DFT results

Calculations on K3O8Si2U in P-3m1 with r2SCAN+U yield a shortest Si–O bond length of 1.57 Å, a shortest U–O bond length of 2.15 Å and a shortest K–O bond length of 2.49 Å.
Calculations on AuSi in C2/m with r²SCAN yield a nearest-neighbour Si–Si distance of 2.35 Å and a shortest Au–Si bond length of 2.44 Å.
With r²SCAN, we obtain for La2MoO6 in C2/c a shortest Mo–O bond length of 1.79 Å and a shortest La–O bond length of 2.31 Å.
Calculations on Cs4Np3O12Tl in Im-3m with r²SCAN yield a shortest Np–O bond length of 1.84 Å, a shortest Tl–O bond length of 2.65 Å and a shortest Cs–O bond length of 3.17 Å.
Calculations on Bi4Hf2Ni4Zr in I-42m with r²SCAN yield a shortest Zr–Ni bond length of 2.60 Å, a shortest Ni–Bi bond length of 2.62 Å and a shortest Hf–Ni bond length of 2.63 Å.
Calculations on Pt3Rh3V2 in Pm with r²SCAN yield a shortest V–Rh bond length of 2.66 Å, a shortest Rh–Pt bond length of 2.68 Å and a shortest V–Pt bond length of 2.68 Å.
With r²SCAN, we obtain for F6InPt in P-1 a shortest Pt–F bond length of 1.98 Å and a shortest In–F bond length of 2.02 Å.
Calculations on I2LaNpO2 in P4mm with r2SCAN+rVV10 yield a shortest Np–O bond length of 2.37 Å, a shortest La–O bond length of 2.38 Å, a shortest Np–I bond length of 3.40 Å and a shortest La–I bond length of 3.45 Å.
With r2SCAN+rVV10, we obtain for C13H18N2O7 in P1 a shortest H–O bond length of 0.97 Å, a shortest H–N bond length of 1.03 Å, a shortest C–H bond length of 1.08 Å, a shortest C–O bond length of 1.21 Å, a nearest-neighbour C–C distance of 1.35 Å and a shortest C–N bond length of 1.36 Å.
With r²SCAN, we obtain for Ba2CaPt4In3 in P-4m2 a shortest Pt–In bond length of 2.70 Å, a shortest Ca–Pt bond length of 2.86 Å and a shortest Ba–Pt bond length of 3.50 Å.
Calculations on Co2Se8Ta11 in Pnnm with r²SCAN yield a shortest Co–Ta bond length of 2.49 Å and a shortest Ta–Se bond length of 2.54 Å.
With r²SCAN, we obtain for Sr4Ag9In13 in P-6m2 a shortest Ag–In bond length of 2.69 Å and a shortest Sr–Ag bond length of 3.46 Å.